calcite-type vanadium(III) borate was studied in vdW-DF-cx, where its site-resolved spin magnetic moment of V equals 1.57 μ_B.